DFT results

Calculations on the band of the N-H stretch of weakly hydrogen-bonded NH bonded to two Si (one mode per cell) at the reacting site before the step N-H* + N-HfCl3* → (N)2HfCl2* + HCl (earlier: HfCl4 binds at N-H and loses Cl as HCl) on β-Si$_{3}$N$_{4}$(0001) surface terminated with 6.0 NH$_{2}$ and 6.0 NH per nm² (1.5 nm² per periodic cell) with rev-vdW-DF2 (remark: not checked against measurements) yield an infrared band strength per cell for out-of-plane polarisation of 12 km/mol.

With PBEsol, we obtain for the band of the Si-C stretch of CH2 bonded to C and Si (mixed with the skeletal bend at Si bonded to C, two Cl and O; symmetric Si-O stretch of O bonded to two Si; one mode per cell) at the reacting site after the step O-H* + Si(nPr)Cl3 → O-Si(nPr)Cl2* + HCl on SiO$_{2}$ (amorphous, surface OH: 4.1 nm⁻²) (1.5 nm² per periodic cell) (remark: not checked against measurements; one small patch, and a learned potential made the glass; the product may have lower forms) an infrared band strength per cell for out-of-plane polarisation of 1.4 km/mol.

Calculations on the band of the O-H stretch of hydrogen-bonded OH bonded to two Hf (the higher in wavenumber of 2 such; one mode per cell) at the reacting site after the step N-H* + HfCl4 → N-HfCl3* + HCl on aminated monoclinic HfO$_{2}$(001) with 3.8 bridging NH$_{2}$ and 3.8 bridging OH per nm² (1.1 nm² per periodic cell) with r2SCAN+rVV10 (remark: not checked against measurements; the product may have lower forms) yield an infrared band strength per cell for out-of-plane polarisation of 1.0 km/mol.

Calculations on the band of the umbrella of GeH3 bonded to Ge (one mode per cell) at the reacting site after the step Ge2H6(g) → Ge2H5* + H* (at the two atoms of one dimer (bare Si and bare Si)) on Si(001)-(2×1):H surface (termination intact outside the sites involved) (2.4 nm² per periodic cell) with PBEsol (remark: not checked against measurements; the product may have lower forms) yield an infrared band strength per cell for out-of-plane polarisation of 8.5 km/mol.

Calculations on the band of the torsion of CH3 bonded to C (2 modes per cell) at the reacting site before the step O-SiH2(NHtBu)* + H2O → O-SiH2(OH)* + tBuNH2 (earlier: SiH2(NHtBu)2 binds at O-H and loses NHtBu as tBuNH2) on amorphous InGaZnO4 with 6.9 OH per nm² (1.2 nm² cell) with PBEsol (remark: not checked against measurements; one small patch, and a learned potential made the glass; rough, from few k-points) yield an absolute IR intensity A per cell (E ∥ surface, both directions summed) of 14 km/mol.

With PBEsol, we obtain for the band of the rock of CH3 bonded to Al (mixed with the rock of CH3 bonded to Al and Ru; the lower in wavenumber of 2 such; one mode per cell) at the reacting site after the step AlMe3 → AlMe2* + Me* on Ru(0001), with a quarter layer of O in hcp hollows (2×2) (1.0 nm² per periodic cell) (remark: not checked against measurements; the product may have lower forms) an infrared band strength per cell for out-of-plane polarisation of 2.0 km/mol.

Calculations on the band of the O-H stretch of hydrogen-bonded OH bonded to two Al (3 modes per cell) at the reacting site after the step O-H* + SiCl4 → O-SiCl3* + HCl on hydroxyl-covered (0001) face of alpha-Al$_{2}$O$_{3}$ with 15.3 bridged OH groups/nm² (1.4 nm² per periodic cell) with PBEsol (remark: not checked against measurements; the product may have lower forms) yield an infrared band strength per cell for out-of-plane polarisation of 350 km/mol.